DFT results

compound	space group	method	calculated band gap [eV]
La3BiO6	I2_13	HSE06	3.80